First-principles data

(110) quaternary Heusler MnRhCoSn surface, 6.4 Å thick film by PET-OMat-S (machine-learned potential) → surface energy 1.51 J m⁻²
(101̄0) AuIn surface (space group No. 194), 3.7 Å thick film by DFT (PBEsol) → surface energy 0.68 J m⁻²
(110) HgZnSe₂ surface (space group No. 122), 6.3 Å thick film by DFT (PBEsol) → surface energy 0.32 J m⁻²
LaFeO₃ (lanthanum orthoferrite) (space group No. 167), (112̄0) face, 5.4 Å thick film by DFT (PBEsol) → surface energy 0.88 J m⁻²
(101̄0) SnGe₃ surface (space group No. 148), 9.0 Å thick film by hybrid DFT (HSE06) (remark: doubtful: it includes the strain energy of another functional's geometry) → surface energy 0.57 J m⁻²
(101̄1) Ni₂CuSn₄ surface (space group No. 166), 7.1 Å thick film by HISS (remark: doubtful: it includes the strain energy of another functional's geometry) → surface energy 0.92 J m⁻²
(101) MgTi surface (space group No. 129), 13.7 Å thick film by PET-OMat-S (machine-learned potential) → surface energy 1.24 J m⁻²
(112̄0) Ba₂PtCu surface (space group No. 160), 8.9 Å thick film by DFT (r2SCAN) → surface energy 0.56 J m⁻²
(110) AgSn surface (space group No. 87), 15.0 Å thick film by hybrid DFT (HSE06) (remark: doubtful: it includes the strain energy of another functional's geometry) → surface energy 0.42 J m⁻²
(100) Li₂InSbSe₄ surface (space group No. 119), 5.6 Å thick film by DFT (LDA) (remark: doubtful: it includes the strain energy of another functional's geometry) → surface energy 0.32 J m⁻²
CoAg3Al3 (space group R3m), (11-20) surface, 7.1 Å film by MACE-MPA-0 (machine-learned potential) → surface energy 0.92 J m⁻²
(100) CrPd₈ surface (space group No. 139), 8.2 Å thick film by PET-OMat-S (machine-learned potential) (remark: not the ground state) → surface energy 1.67 J m⁻²
In2GaAlTe4 (space group I-42m), (100) surface, 12.4 Å film by hybrid DFT (HSE06) → surface energy 0.13 J m⁻²
GaAlAsSb (space group R3m), (11-20) surface, 6.3 Å film by HSE03 (remark: doubtful: it includes the strain energy of another functional's geometry) → surface energy 0.63 J m⁻²
(110) MgZrIrIn surface (space group No. 216), 9.3 Å thick film by DFT (r2SCAN) → surface energy 1.57 J m⁻²
LaIrIn2 (space group Cmcm), (001) surface, 4.1 Å film by DFT (r2SCAN) → surface energy 1.18 J m⁻²
(001) Y₃Ag₈ surface (space group No. 12), 10.9 Å thick film by MACE-MPA-0 (machine-learned potential) → surface energy 0.97 J m⁻²
(110) Cs₂KRhF₆ surface (space group No. 225), 12.7 Å thick film by vdW-DF3-opt2 (remark: doubtful: it includes the strain energy of another functional's geometry) → surface energy 0.47 J m⁻²
(110) AgZn₄ surface (space group No. 87), 4.3 Å thick film by SevenNet-0 (machine-learned potential) → surface energy 0.82 J m⁻²
(110) AuIn₆Bi₂ surface (space group No. 10), 7.6 Å thick film by r²SCAN+rVV10 (remark: doubtful: it includes the strain energy of another functional's geometry) → surface energy 0.47 J m⁻²
(001) ScAgSe₂ surface (space group No. 19), 13.1 Å thick film by hybrid DFT (HSE06) → surface energy 0.41 J m⁻²
(010) SrAg₂GaSn surface (space group No. 44), 6.7 Å thick film by DFT (r2SCAN) → surface energy 0.78 J m⁻²
(112̄0) MgZn₄S₄Te surface (space group No. 160), 7.9 Å thick film by r²SCAN+rVV10+SOC (remark: doubtful: it includes the strain energy of another functional's geometry) → surface energy 0.49 J m⁻²
(112̄0) SrPdP surface (space group No. 194), 4.1 Å thick film by hybrid DFT (HSE06) (remark: doubtful: it includes the strain energy of another functional's geometry) → surface energy 0.96 J m⁻²
(010) SnHgS₂ surface (space group No. 2), 10.4 Å thick film by DFT (PBEsol) → surface energy 0.47 J m⁻²
(112̄0) MgHgZn₂S₄ surface (space group No. 160), 9.8 Å thick film by DFT (PBEsol) → surface energy 0.39 J m⁻²
Sc3FeIn3Ge2 (space group P-62m), (10-10) surface, 6.1 Å film by DFT (r2SCAN) (remark: doubtful: it includes the strain energy of another functional's geometry) → surface energy 0.92 J m⁻²
(101̄0) SrPt₃Si₂ surface (space group No. 194), 7.2 Å thick film by DFT (PBEsol) → surface energy 1.60 J m⁻²
Sc2SbS (space group R-3m), (10-10) surface, 9.9 Å film by DFT (LDA) (remark: doubtful: it includes the strain energy of another functional's geometry) → surface energy 1.30 J m⁻²
(010) Sn₆S₂SeTe₃ surface (space group No. 12), 12.9 Å thick film by DFT (PBEsol) → surface energy 0.32 J m⁻²
(100) Rh₃Sn surface (space group No. 139), 5.9 Å thick film by r²SCAN+rVV10 (remark: doubtful: it includes the strain energy of another functional's geometry) → surface energy 2.15 J m⁻²
(0001) Au₂CuZn₄ surface (space group No. 166), 20.4 Å thick film by DFT (PBEsol) → surface energy 0.93 J m⁻²